First-principles data

r2SCAN gives BaPd2Zn (R-3m) an imaginary part of the interband dielectric function at 3 eV of 8.3 and an imaginary part of the interband dielectric function at 5 eV of 4.1.